[rev-vdW-DF2] AlHF* → AlH* + F* on D0₂₃-ZrAl3(110), Al-terminated (remark: this method missed its lab check): activation barrier from the adsorbed reactant = 0.44 eV
[PBEsol on r2SCAN geometries] TiN(111)/a-HfO2/TiN(111) (+5.2 O/nm²), model's 26 Hf atoms bonded to seven O in the amorphous HfO2 in a stack (remark: atoms' shifts narrowly missed their lab check; one small model of the interface; the stack has a lower, rebuilt form; the shift's zero is unsure by a few tenths of an eV; the frozen core made Hf's shifts 21% too large in test molecules): mean initial-state Hf 4f binding-energy shift (relative to the mean line 3 to 5.5 Å from the metal in the amorphous HfO2) = 0.08 eV, lowest initial-state Hf 4f binding-energy shift (relative to the mean line 3 to 5.5 Å from the metal in the amorphous HfO2) = -0.71 eV, highest initial-state Hf 4f binding-energy shift (relative to the mean line 3 to 5.5 Å from the metal in the amorphous HfO2) = 0.60 eV
[DFT (LDA)] polar Pca2₁ ZrO2 containing In on 6.25% of cation sites together with compensating O-site vacancies on 1.56% of O sites, clamped to the polar phase's (001) plane at +2% biaxial strain, in its own lowest orientation, one quasi-random Zr30In2O63 cell (remark: not checked against measurements): energy relative to the polar Pca21 film = -11.7 meV per formula unit
[harmonic transition-state theory on rev-vdW-DF2] Hf(CH3)* + CH3* formation from Hf(CH3)2* on the (210) plane of HfSi with a terminating Si layer (unit cell edges b < c < a) (remark: this method missed its lab check on barriers): log10 of the forward rate constant in s⁻¹ (200 °C) = -2.2, log10 of the forward rate constant in s⁻¹ (300 °C) = 0.4, log10 of the forward rate constant in s⁻¹ (400 °C) = 2.2, log10 of the backward rate constant in s⁻¹ (300 °C, per site at unit coverages) = 9.9